{"formula": "Li₃ScF₆", "sg": "#165", "xc": "PBE0", "calculated smallest direct gap [eV]": 10.15, "ρ [g/cm3]": 2.79, "energy above the convex hull of competing phases [meV/atom]": 9}
{"formula": "YAuO₂", "sg": "#166", "xc": "HSE06 hybrid DFT", "calculated smallest direct gap [eV]": 3.61}
{"formula": "Cs2CdGeI6", "sg": "Amm2", "xc": "HSE06 hybrid DFT", "calculated smallest direct gap [eV]": 1.92}
{"formula": "La₂NH₃", "sg": "#164", "xc": "r2SCANh", "calculated smallest direct gap [eV]": 1.98, "ρ [g/cm3]": 6.18, "energy above the convex hull of competing phases [meV/atom]": 9}
{"formula": "ErHTe", "sg": "#187", "xc": "r2SCAN+rVV10", "remark": "4f levels left out", "calculated smallest direct gap [eV]": 1.92}
{"formula": "CsPTeO₆", "sg": "#149", "xc": "HSE06 hybrid DFT", "calculated smallest direct gap [eV]": 5.32}
{"formula": "SbTe4SI3", "sg": "P21/m", "xc": "HSE06 hybrid DFT", "calculated smallest direct gap [eV]": 1.37}
{"formula": "Li₇Fe₄O₁₂", "sg": "#1", "xc": "r2SCAN+U", "calculated smallest direct gap [eV]": 0.54}
{"formula": "FePdF₅", "sg": "#2", "xc": "HSE06 hybrid DFT", "calculated smallest direct gap [eV]": 4.07}
{"formula": "LiNiFeO₄", "sg": "#74", "xc": "r2SCAN meta-GGA", "calculated smallest direct gap [eV]": 1.18}
{"formula": "FeAs2", "sg": "Pnnm", "xc": "HSE06 hybrid DFT", "calculated smallest direct gap [eV]": 1.66}
{"formula": "Pb₂HgCl₆", "sg": "#189", "xc": "HSE06 hybrid DFT", "calculated smallest direct gap [eV]": 3.44}
{"formula": "Tl₂HgSiSe₄", "sg": "#121", "measured": "density 7.39 g/cm³ (tetragonal, X-ray density)", "xc": "HSEsol", "calculated smallest direct gap [eV]": 1.19, "ρ [g/cm3]": 7.51, "energy above the convex hull of competing phases [meV/atom]": 6}
{"formula": "germanium dioxide (GeO₂)", "sg": "#141", "measured": "GeO2 (phase not stated): density 4.228 g/cm³ (given as specific gravity); GeO2 (rutile, P42/mnm): band gap 4.68 eV", "xc": "HSE06 hybrid DFT", "calculated smallest direct gap [eV]": 5.22, "ρ [g/cm3]": 5.62, "energy above the convex hull of competing phases [meV/atom]": 66}
{"formula": "RbNaMgO2", "sg": "C2/c", "xc": "HSE06 hybrid DFT", "calculated smallest direct gap [eV]": 4.26}
{"formula": "CsKNaSb", "sg": "#160", "xc": "BEEF-vdW", "calculated smallest direct gap [eV]": 0.53}